compound & space group & system & method & result \\
\hline
TaZrVN$_3$ & P3 & in the unit cell of TaNbVN$_3$ & PBEsol+DMFT & largest persistent d-electron local moment in the paramagnet 0.165 Bohr magnetons; largest instantaneous d-shell magnetic moment 1.709 Bohr magnetons; mass enhancement factor 1.133 \\
Sr$_2$PdPtAs$_2$ & Pc & - & PBEsol+DMFT & largest persistent d-electron local moment in the paramagnet 0.014 Bohr magnetons; largest instantaneous d-shell magnetic moment 0.612 Bohr magnetons; mass enhancement factor 1.004 \\
Mo$_2$GaC MAX phase & - & - & PBEsol+DMFT & largest persistent d-electron local moment in the paramagnet 0.110 Bohr magnetons; largest instantaneous d-shell magnetic moment 1.747 Bohr magnetons; mass enhancement factor 1.096 \\
ZrTiC & P$\bar{6}$2m & - & PBEsol+DMFT & largest persistent d-electron local moment in the paramagnet 0.111 Bohr magnetons; largest instantaneous d-shell magnetic moment 1.585 Bohr magnetons; mass enhancement factor 1.080 \\
MgPtPdGa & Pmmm & - & PBEsol+DMFT & largest persistent d-electron local moment in the paramagnet 0.023 Bohr magnetons; largest instantaneous d-shell magnetic moment 0.648 Bohr magnetons; mass enhancement factor 1.008 \\
YNi2GeSb & I4mm & - & PBEsol+DMFT & largest persistent d-electron local moment in the paramagnet 0.045 Bohr magnetons; largest instantaneous d-shell magnetic moment 0.947 Bohr magnetons; mass enhancement factor 1.177 \\
MnMo$_3$Co$_4$ & I4/mmm & - & PBEsol+DMFT & largest persistent d-electron local moment in the paramagnet 1.029 Bohr magnetons; largest instantaneous d-shell magnetic moment 2.277 Bohr magnetons; mass enhancement factor 1.738 \\
Ta4NiCo & I422 & - & PBEsol+DMFT & largest persistent d-electron local moment in the paramagnet 0.080 Bohr magnetons; largest instantaneous d-shell magnetic moment 1.443 Bohr magnetons; mass enhancement factor 1.057 \\
shcherbinaite (V$_2$O$_5$) & - & - & PBEsol+DMFT & largest persistent d-electron local moment in the paramagnet 0.000 Bohr magnetons; largest instantaneous d-shell magnetic moment 1.463 Bohr magnetons \\
hexagonal FeGe & P6/mmm & -3.6% strain along the [1$\bar{1}$00] axis, no transverse cell relaxation & PBEsol+DMFT & largest persistent d-electron local moment in the paramagnet 1.391 Bohr magnetons; largest instantaneous d-shell magnetic moment 2.074 Bohr magnetons \\
BaMoRuAs$_2$ & I$\bar{4}$m2 & - & PBEsol+DMFT & largest persistent d-electron local moment in the paramagnet 0.422 Bohr magnetons; largest instantaneous d-shell magnetic moment 1.824 Bohr magnetons; mass enhancement factor 1.283 \\
alpha-VIr & Cmmm & -1.5% uniaxial strain along [100] & PBEsol+DMFT & largest persistent d-electron local moment in the paramagnet 0.298 Bohr magnetons; largest instantaneous d-shell magnetic moment 1.838 Bohr magnetons; mass enhancement factor 1.345 \\
Sr$_2$Fe$_2$OS$_2$H$_2$ & I4/mmm & in the unit cell of Sr$_2$Fe$_2$OS$_2$F$_2$ & PBEsol+DMFT & largest persistent d-electron local moment in the paramagnet 3.790 Bohr magnetons; largest instantaneous d-shell magnetic moment 3.820 Bohr magnetons \\
corundum-type V$_2$O$_3$ & - & -3.6% (10$\bar{1}$0) biaxial strain & PBEsol+DMFT & largest persistent d-electron local moment in the paramagnet 1.557 Bohr magnetons; largest instantaneous d-shell magnetic moment 2.033 Bohr magnetons; mass enhancement factor 4.566 \\
CaRuPtSi$_2$ & I$\bar{4}$m2 & - & PBEsol+DMFT & largest persistent d-electron local moment in the paramagnet 0.052 Bohr magnetons; largest instantaneous d-shell magnetic moment 1.390 Bohr magnetons; mass enhancement factor 1.046 \\
LuCoIrGe2 & I-4m2 & -0.75% biaxial strain in the (001) plane & PBEsol+DMFT & largest persistent d-electron local moment in the paramagnet 0.118 Bohr magnetons; largest instantaneous d-shell magnetic moment 1.398 Bohr magnetons; mass enhancement factor 1.155 \\